First-principles data

[GGA-PBEsol] KRbCrF6 [F-43m]: net magnetization = 0.22 μB per atom
[GGA-PBEsol] NiAl [R-3m], Fe substituting for Ni, under +1.6% of biaxial strain in the (0001) plane ({111} on the underlying cubic axes), 1 in 16: mean density of states in a window of roughly ±0.4 eV centred on E_F = 0.535 states/eV per atom, spin polarisation near the Fermi level = -8.95 %, total spin magnetic moment of the cell = 1.85 Bohr magnetons, largest on-site spin moment = 1.861 Bohr magnetons
[GGA-PBEsol] trigonal HfNbN₂ [No. 164]: mean density of states in a window of roughly ±0.4 eV centred on E_F = 0.266 states/eV per atom
[r2SCAN0] CsGaS2-mC16 [C2/c]: calculated E_g = 5.34 eV
[SevenNet-l3i5 (machine-learned potential)] ilmenite-type LiAsO₃ [No. 148], F substitutional on O, 1 out of 24: substitutional energy = -0.74 eV
[GGA-PBEsol] rhombohedral Co₂PdNi [No. 166], (112̄0)-oriented surface, thickness t = 3.8 Å: mean density of states in a window of roughly ±0.2 eV centred on E_F = 1.453 states/eV per atom, spin polarisation near the Fermi level = -69.59 %, largest on-site spin moment = 1.918 Bohr magnetons
[GGA-PBE] orthorhombic WCrSi₄ [No. 65], (1 0 0)-oriented surface, thickness t = 9.0 Å (remark: doubtful): γ_surf = 2.09 J/m²
[GGA-PBEsol] CoPd [Pmmn], (100) surface, 9.2 Å film: net magnetization = 1.10 μB per atom
[GGA-PBE] monoclinic SnGeSTe [No. 8], (0 1 0)-oriented surface, thickness t = 4.2 Å: ionization potential = 4.86 eV
[MACE-MPA-0 (machine-learned potential)] Li2SnN2 [P-3m1]: mean atomic volume = 10.4 Å^3/atom
[GGA-PBE] hexagonal NbSSe [No. 186], two-dimensional crystal, 1 layer thick (remark: doubtful): workfunction = 5.81 eV
[PBEsol+D3] zinc-blende AlN, (1 1 0)-oriented surface, thickness t = 7.8 Å: calculated E_g = 2.28 eV [observed: bulk AlN (zincblende, F-43m): band gap 5.4 eV (indirect)]